Computed values

With r2SCAN+rVV10, we obtain for an O atom (bonded to Ru, and to Hf of the surface) of intact adsorbed RuO4 on aminated monoclinic HfO2(001), with 3.8 bridging NH2 and 3.8 bridging OH per nm² (coverage 0.95 per nm²) (remark: the surface is metastable, as it has a lower form) an O-Ru bond distance of 1.71 Å, an O(adsorbate)-Hf(surface) bond distance of 2.38 Å and a vertical distance above the highest heavy atom of the adsorbate-free surface of 0.8 Å.